Computed values

* NaLaHf2O6 (space group R3): DFT (r2SCAN) calculated band gap 4.73 eV